Simulation summary

Task: estimate the r2SCAN+rVV10 result for HfI4(ads) on a-HfO2, OH site density 6.7 /nm² (coverage 0.84 per nm², intact) (remark: one small patch, and a learned potential made the glass).
Answer: shortest bond from adsorbate I to surface Hf 3.34 Å, shortest bond from adsorbate Hf to surface O 2.12 Å, shortest hydrogen bond (O-H···I, from the surface's H to the acceptor) 2.65 Å and largest change in Hf-I bond length on adsorption 0.237 Å